{"formula": "3C-SiC", "case": "native C interstitial (Cᵢ), 3C polytype, charge +1, spin 1/2, about D2 symmetry, nucleus: Si with 4 C at 1.87 to 1.89 Å, 7.35 Å from the atom with the most spin, mean of 4 alike", "xc": "DD-PBE0 on HSE06 geometries", "remark": "the isotropic part lacks core polarization", "²⁹Si a_iso [MHz]": -7.30, "anisotropic ²⁹Si hyperfine constant b (A∥ = a + 2b) [MHz]": -0.18}
{"formula": "Si", "case": "Ge–H complex (Ge_Si–Hᵢ), charge 0, spin 1/2, about C3v symmetry, nucleus: Si with 1 H at 1.58 Å and 3 Si at 2.32 Å, 3.29 Å from the atom with the most spin", "xc": "HSE06", "remark": "this charge is never the stable one; probably depends on the cell's size; the isotropic part lacks core polarization", "²⁹Si a_iso [MHz]": -90.4, "anisotropic ²⁹Si hyperfine constant b (A∥ = a + 2b) [MHz]": -18.7}
{"formula": "alpha-quartz SiO₂", "sg": "P3₂21", "case": "Pt on the Si site (Pt_Si), charge 0, spin 1, about C2 symmetry, nucleus: Si with 4 O at 1.61 to 1.63 Å, 3.17 Å from the atom with the most spin, mean of 2 alike", "xc": "PBEsol on HSE06 geometries", "remark": "the isotropic part lacks core polarization", "²⁹Si a_iso [MHz]": 3.83, "anisotropic ²⁹Si hyperfine constant b (A∥ = a + 2b) [MHz]": -0.34}
{"formula": "beta-Si₃N₄", "case": "Y on the Si site (Y_Si), charge -2, spin 1/2, about Cs symmetry, nucleus: Si with 4 N at 1.72 to 1.73 Å, 7.39 Å from the atom with the most spin", "xc": "r²SCAN on HSE06 geometries", "remark": "this charge is never the stable one; the isotropic part lacks core polarization", "²⁹Si a_iso [MHz]": -12.1, "anisotropic ²⁹Si hyperfine constant b (A∥ = a + 2b) [MHz]": -0.61}